Calculated properties

bare Mo(110) surface versus an amorphous Si3N4 surface with 4.3 NH2 per nm² and 4.3 NH per nm², initial uptake of MoCl5 after the inhibitor CF3COOH (100 Pa; a layer with a one-molecule gap in each cell wherever it stays), precursor pressure of 10 Pa by transition-state theory on r2SCAN+rVV10 (no better than guessing on published processes) (remark: this method missed its lab check on sticking probabilities; first steps on ideal surfaces, not a film's selectivity; one patch of a glass that a learned potential made; the limits are for a further step that takes 1 s or no time; the slab has a lower form; this approach missed its lab check on selectivity; uptake on Mo(110) is rough; uptake on Si3N4 is rough) => lower limit of log10 of the uptake rate on Mo(110) over that on Si3N4 (400 °C) 4.2, upper limit of log10 of the uptake rate on Mo(110) over that on Si3N4 (400 °C) 6.3
near-interface O vacancy in SiO2/Si3N4, site in the amorphous SiO2 film, 1.4 Å off interface 2, CN = 2 (Si) by HISS (remark: one site in one model; a metastable level in HSE06; the same calculation in HSE06 missed its lab check) => transition level above valence band of amorphous Si3N4 (+2/+1) 1.10 eV
the gas-phase dissociative ionization e⁻ + GeMe3(OH) → GeMe3 + OH⁺ + 2 e⁻ by CCSD(T)//ωB97X-D3(BJ) (remark: not checked against measurements) => thermochemical threshold energy at 0 K 17.56 eV
asymmetric 40.5° grain boundary (5 -14 3)/(-5 -13 6) (Σ23) in CsCl-type NiAl by RPBE (remark: not checked against measurements) => grain boundary energy 1.14 J/m²
YRhSn (space group P-62m), r2SCAN structure by r2SCAN => mean Fermi velocity 4.62 ×10⁵ m/s
gaseous CrI3, name: chromium triiodide by binary-encounter-Bethe (BEB) theory on Hartree-Fock orbitals with an ωB97M-V threshold (remark: not checked against measurements; its ionization threshold is unsure; Hartree-Fock's electronic state may differ from DFT's) => electron-impact ionization rate coefficient (Maxwellian electrons, kT = 2 eV) 9.8e-16 m³/s, electron-impact ionization rate coefficient (Maxwellian electrons, kT = 3 eV) 6.9e-15 m³/s, electron-impact ionization rate coefficient (Maxwellian electrons, kT = 5 eV) 3.8e-14 m³/s, electron-impact ionization rate coefficient (Maxwellian electrons, kT = 10 eV) 1.6e-13 m³/s
InGaZnO4 in the amorphous state, Zn atom (bonded to 4 O and 1 H; to 5 O without the defect; 1.80 Å from the defect) at an O vacancy holding two H (charge 0; as two H on metals; the missing O was bonded to 2 In, 1 Ga and 1 Zn; nearest metals Ga at 2.1 Å, In at 2.2 Å, Zn at 2.3 Å, In at 2.5 Å and Zn at 3.2 Å) by r2SCAN (remark: not checked against measurements; a learned potential made the glass; with the core hole its sign may differ) => initial-state Zn 1s binding-energy shift (relative to its element's mean in the defect-free film) -0.08 eV, initial-state Zn 1s binding-energy shift (relative to the same atom without the defect) 0.15 eV
amorphous gallium zinc oxide with an atomic Ga:Zn ratio of 1:1, O atom (neighbours Ga at 1.85 Å (which has 3 O), Ga at 1.89 Å (4 O), Zn at 1.93 Å (4 O); 3.13 Å from the defect) at an O vacancy (charge +1; the missing O was bonded to 2 Ga and 1 Zn; nearest metals Ga at 1.9 Å, Ga at 1.9 Å, Ga at 3.5 Å, Ga at 3.6 Å and Zn at 3.6 Å) by LAK on r2SCAN geometries (remark: a learned potential made the glass; the structure isn't a minimum in HSE06; this form is never the stable one in HSE06) => net s spin on the atom (in its PAW sphere) 0.005 electrons, net p spin on the atom (in its PAW sphere) 0.060 electrons
(10-10) surface of wurtzite ZnO with 0.7 HCl per nm² adsorbed on the bare surface, surface unit cell of 1.34 nm² by HSE06//r2SCAN+rVV10 => highest occupied level of the slab (relative to vacuum) -6.86 eV, lowest unoccupied level of the slab (relative to vacuum) -4.30 eV
amorphous Ga-Zn oxide (Ga:Zn = 2:1), Ga atom (bonded to 4 O; 2.98 Å from the defect) at interstitial H (charge +1; as a hydroxyl; nearest metals Ga at 2.4 Å, Zn at 2.5 Å, Ga at 2.7 Å, Ga at 2.8 Å and Zn at 2.8 Å) by LAK on r2SCAN geometries (remark: such values missed their lab check; a learned potential made the glass) => quadrupole coupling C_Q of ⁷¹Ga 12.9 MHz
Ge-Si bond breaking by F⁻(aq) in SiGe modeled as a GeH2(SiH3)-SiH3 cluster, direct reaction in 1 M etchant without forming an adduct, 3 extra explicit solvent waters by PBE0-D3(BJ)/SMD//B3LYP-D4 (remark: this method missed its lab check; ωB97M-V's barriers for Ge and SiGe are far above those from measured etch rates) => Gibbs energy barrier at 25 °C (largest rise from the reactants or any minimum reached first) 174.1 kJ/mol, log10 of the Eyring rate per bond in s⁻¹ (25 °C, 1 mol/L of etchant) -17.7
SiO2 on Si(001), O atom (bonded to 1 H at 0.98 Å and 1 Si at 1.60 Å with an angle of 122°; 3.2 Å from the defect's centre; 3.9 Å into the amorphous SiO2 from the interface) at a Si dangling bond (backed by three O) with added NH2 (charge 0; 2.7 Å into the amorphous SiO2 from the interface) in a stack by HSE06 ΔSCF (remark: atoms' shifts narrowly missed their lab check; one small model of the interface) => core-level O 1s binding-energy shift (relative to the mean line inside the amorphous SiO2 without the defect) -0.57 eV
gaseous GaMe2(NCO), name: (isocyanato)dimethylgallium by CCSD(T)//ωB97X-D3(BJ) (remark: not checked against measurements) => vertical ionization energy 10.05 eV, adiabatic ionization energy 9.48 eV, adiabatic electron affinity 0.57 eV, anion vertical detachment energy 1.60 eV
O2 on Se's site in free-standing monolayer 2H-MoSe2 by dielectric-dependent range-separated hybrid r2SCAN (remark: a charge is only barely stable; such values missed their lab check) => transition level above valence band (+1/0) 0.06 eV, transition level below conduction band (+1/0) 2.37 eV, transition level relative to the vacuum level (+1/0) -5.92 eV
gas-phase dissociative attachment (e + AsH(OH) → OH⁻ + AsH) by ωB97M-V//ωB97X-D3(BJ) (remark: not checked against measurements) => thermochemical threshold energy at 0 K 1.56 eV
A-type La2O3, O vacancy defect adjacent to a H interstitial defect, charge -2, spin 3/2, on the O site with 4 La at a mean 2.39 Å, about C3v symmetry, nucleus: La with 1 H at 2.33 Å and 6 O at 2.37 to 2.90 Å, 3.78 Å from the atom with the most spin, mean of 3 alike by DD-PBE0 on HSE06 geometries (remark: hardly checked against measurements for such a metal; the ground state is unsure; the orbital term is left out, and may be large; the isotropic part lacks core polarization) => isotropic ¹³⁹La hyperfine coupling a 69.6 MHz, axial ¹³⁹La hyperfine coupling b (A∥ = a + 2b) 5.87 MHz
Zr(N(CH3)2)4 adsorbed on Si-terminated ZrSi2(021) (axes c < a < b) by rev-vdW-DF2 (remark: this method missed its lab check on binding energies) => harmonic free energy of adsorption at 10 Pa (200 °C) -0.30 eV, harmonic free energy of adsorption at 10 Pa (300 °C) 0.09 eV, harmonic free energy of adsorption at 10 Pa (400 °C) 0.48 eV
MoO2F* on Mo(321) by detailed balance with unit sticking on rev-vdW-DF2 (remark: this method missed its lab check on binding energies) => log10 of the desorption rate constant in s⁻¹ (200 °C) -46.6, log10 of the desorption rate constant in s⁻¹ (300 °C) -35.3, log10 of the desorption rate constant in s⁻¹ (400 °C) -27.3
Cl adsorbed on clean Pt(110), coverage 9.2 nm⁻², reaction HCl(g) → Cl(surface) + 1/2 H2(g), surface unit cell of 0.87 nm² by r2SCAN+rVV10 (remark: this method missed its lab check; its electronic state is in doubt; r2SCAN+rVV10's magnetism here may be an artefact) => mean reaction energy (from zero up to this coverage) -0.77 eV
the reaction SiCl3* → SiCl2* + Cl* on Si-terminated hexagonal MoSi2(10-11) by optB88-vdW//rev-vdW-DF2 (remark: not checked against measurements) => reaction energy (each species adsorbed separately) -0.79 eV
Si2Cl6 adsorbed on Si-terminated IrSi(011) (axes b < a < c) by rev-vdW-DF2 => Cl-Si bond length within the adsorbate 2.05 Å, Si-Si bond length within the adsorbate 2.35 Å
first intermediate in the aqueous cleavage of the Si-F bond of Si(OH)3-F by water (helped by H3PO4), 3 further explicit waters, etchant at 1 mol/L, associative path; at this point: adduct by ωB97M-V/SMD//B3LYP-D4 => Si-F Wiberg bond order (bond to the leaving group) 0.53, intrinsic atomic orbital charge on the central Si 1.94 e, intrinsic atomic orbital charge on the leaving F -0.64 e
a-In–Ga–Zn–O with cation ratio In:Ga:Zn = 4:1:1, O atom (bonded to 3 In and 1 Zn at 2.11 to 2.19 Å), defect-free quenched configuration #1 by LAK on r2SCAN geometries (remark: such values missed their lab check; a learned potential made the glass; the sign means little, as η is near 1) => quadrupole coupling C_Q of ¹⁷O 1.71 MHz
methylated amorphous SiO2 with 2.8 Si-CH3/nm² and 1.4 OH/nm² (model of SiOCH), reaction O-H* + Ru(EtCp)(dmpd) → O-Ru(EtCp)* + Hdmpd (Ru(EtCp)(dmpd) = (2,4-dimethylpentadienyl)(ethylcyclopentadienyl)ruthenium), 1.45 nm² surface unit cell by rev-vdW-DF2//r2SCAN+rVV10 (remark: not checked against measurements; one patch of a glass that a learned potential made; the slab may have a lower form) => reaction energy (from the separated reactants to the adsorbed products) -0.53 eV, reaction energy (from the separated reactants to the separated products) 1.18 eV, desorption energy of the gaseous product 1.71 eV
aqueous equilibrium [NbO(OH)4(H2O)]⁻ + C2H2O4 ⇌ [NbO(C2O4)(OH)2(H2O)]⁻ + 2 H2O, ligand, in any protonation state: oxalate by ωB97M-V/SMD//B3LYP-D4 with 12 explicit outer waters (remark: not checked against measurements, and ωB97M-V/SMD's mean absolute error on binding constants is 1.8 log units) => log10 of the equilibrium constant at 25 °C 14.0, standard Gibbs energy of reaction at 25 °C -79.7 kJ/mol
MnP-type NiSi (space group Pnma), S on Ni's site by PBEsol (remark: not checked against measurements) => change in formation energy at a hydrostatic volume change of -1.5% 168 meV, change in formation energy at a hydrostatic volume change of +1.5% -169 meV, change in formation energy at +2% biaxial strain in the (001) plane -258 meV, change in formation energy at -1% strain under uniaxial stress along [100] -7 meV, change in formation energy at +1% strain under uniaxial stress along [100] -2 meV
decomposition of surface-bound SiCl4 to surface-bound SiCl3 and chlorine adatom on Ru(0001) by harmonic transition-state theory on RPBE//rev-vdW-DF2 => log10 of the backward rate constant in s⁻¹ (300 °C, per site at unit coverages) -9.2, log10 of the reaction probability per collision from the gas (300 °C) -13.0
OH-terminated amorphous HfO2 (6.7 OH nm⁻²), reaction O-[C5H13O2Si]* + Hf(NMe2)4 → O-Hf(NMe2)3* + [C5H13O2Si]NMe2* (Hf(NMe2)4 = tetrakis(dimethylamido)hafnium) at a full inhibitor layer of trimethoxy(propyl)silane (bound by Si(nPr)(OMe)3 + H* → SiC5H13O2* + CH4O; 2.5 per nm²), 10 Pa gas pressure, 1.19 nm² cell by transition-state theory on ωB97M-V//r2SCAN+rVV10 (remark: not checked against measurements; from a constrained structure, not a true saddle; one patch of a glass that a learned potential made; with estimated vibrations) => log10 of the rate constant of the reaction from the adsorbed state in s⁻¹ (250 °C) -23.5
hydroxylated rutile SnO2(110), with 4.7 terminal OH and 4.7 bridging OH per nm², butanethiol adsorbed, 1.29 nm² surface unit cell by optB88-vdW//r2SCAN+rVV10 (remark: not checked against measurements; sensitive to the slab's thickness) => molecular adsorption energy (negative if bound) -0.80 eV
reaction SiHCH3* → SiCH3* + H* on Ru/Si-terminated CsCl-type RuSi(110) by optB88-vdW//rev-vdW-DF2 (remark: not checked against measurements) => reaction energy (each species adsorbed separately) 0.04 eV
B_Nb in NbSi2(10-12) (Si-terminated, site depth 3.3 Å), B moves off-site on relaxation by rev-vdW-DF2 (remark: this method missed its lab check on pure metals; metastable, as the impurity lies lower away from the site) => substitution energy (B taken from gaseous BH3 minus 3/2 H2, Nb returned to solid Nb) 2.82 eV
a-In–Ga–Zn–O with cation ratio In:Ga:Zn = 5:1:3, O atom (bonded to 2 In, 1 Ga and 1 Zn; 2.94 Å from the defect) at an O vacancy (charge +2; the missing O was bonded to 1 Ga and 2 Zn; nearest metals Zn at 2.4 Å, Ga at 2.5 Å, Zn at 2.7 Å, Zn at 3.0 Å and Zn at 3.4 Å) by HSE06 on r2SCAN geometries (remark: such values missed their lab check; a learned potential made the glass; includes a lasting rearrangement of the glass; the sign means little, as η is near 1) => quadrupole coupling C_Q of ¹⁷O -2.58 MHz